Calculated properties

Calculations on Rh at a substitutional site in germanium (in its lowest form at each charge) with HSE06 hybrid DFT yield a relaxation volume ΔV_rel of the 0 charge state of -4.4 Å3, a lower bound over defect orientations of the formation energy change per unit tensile biaxial strain in the (001) plane, defect charge 0 of -10 meV/%, a biaxial strain coefficient of the defect formation energy ((001) plane, tensile positive), highest value over all orientations, charge state 0 of 44 meV/%, a strain sensitivity of the defect formation energy under [110] uniaxial tensile stress, signed minimum over orientations (q = 0) of -49 meV/% and a strain sensitivity of the defect formation energy under [110] uniaxial tensile stress, signed maximum over orientations (q = 0) of 39 meV/%.
With HSE06 at r2SCAN's lattice, we obtain for Si on Y's site next to interstitial O in cubic Y2O3 (space group Ia-3) (charge +1, C1 symmetry, local vibrational mode: the highest of 5, mainly a stretch of O-O) (remark: its lab check passed, but had no case like this) a harmonic wavenumber ν̃ of 1041 cm-1.
Calculations on a substitutional Fe impurity at the Hf site in zircon-type hafnium silicate (in its lowest form at each charge) with DD-r2SCAN (remark: the supercell may bias an open shell's anisotropy; not checked against measurements) yield a dΔE_f/dε for (001) in-plane biaxial strain (positive in tension), q = -1, εF = 0 at the VBM of 109 meV/% and a strain coefficient of the formation energy for uniaxial stress along [100], tension positive, charge state q = -1, EF = VBM of 52 meV/%.
With LAK on r2SCAN geometries, we obtain for a Ga atom (bonded to 4 O at 1.84 to 1.91 Å) (the lower in coupling of 2 such) in amorphous oxide of Ga and Zn in the atomic ratio 1:1 (defect-free, quenched sample 8) (remark: such values missed their lab check; a learned potential made the glass) a ⁷¹Ga quadrupolar coupling constant C_Q of -22.0 MHz.